Computed values

1. amorphous InGaZnO4 cooled from the melt at 270 K/ps, O atom (neighbours Zn at 1.88 Å (which has 4 O), Zn at 1.92 Å (4 O), Zn at 1.98 Å (4 O), Zn at 2.14 Å (5 O); 3.51 Å from the defect) at an O vacancy (charge 0; the missing O was bonded to 1 In, 1 Ga and 2 Zn; nearest metals Zn at 1.7 Å, Zn at 1.7 Å, Ga at 1.7 Å, In at 2.4 Å and In at 3.4 Å), broadening of 1 eV, energy axis shifted so the ZnO peak matches experiment: r2SCAN with half a core hole (remark: not checked against measurements; a learned potential made the glass; includes a lasting rearrangement of the glass) peak cross-section of the O K-edge absorption (1st of 4 peaks) 1.18 Mb, peak cross-section of the O K-edge absorption (2nd of 4 peaks) 0.98 Mb, peak cross-section of the O K-edge absorption (3rd of 4 peaks) 0.72 Mb, peak cross-section of the O K-edge absorption (4th of 4 peaks) 0.57 Mb